Computed values

Calculations on Rh$_{6}$CuIn$_{5}$ [Cmmm] with r²SCAN yield a unscreened plasma energy of free electrons of 4.12 eV, a lowest plasmon of 12.66 eV, a plasmonic quality −ε1/ε2 at 633 nm of 0.03, a sunlight absorbed by an opaque piece of 45 %, a daylight through a 10 nm film of 25 % and a width of hyperbolic range of 0.00 eV.
With r2SCAN+rVV10 shifted to the HSE06 gap, we obtain for 3R-TaS2 [R3m] a refractive index at 589 nm (across c) of 2.79 and a refractive index at 589 nm (along c) of 2.45.
Calculations on Pd2Zn6Al [C2/m] with r²SCAN (remark: metallic, and in good metals electrons carry most of the heat) yield a bulk over shear modulus of 3.04, a longitudinal sound speed of 4.38 km/s, a transverse sound speed of 2.10 km/s, a mean sound speed of 2.36 km/s, a Debye temperature of 288 K and a minimum lattice thermal conductivity of 0.80 W/(m K).
Calculations on Ca$_{2}$Ir$_{2}$In [Immm] with r²SCAN yield a bulk modulus of 90 GPa.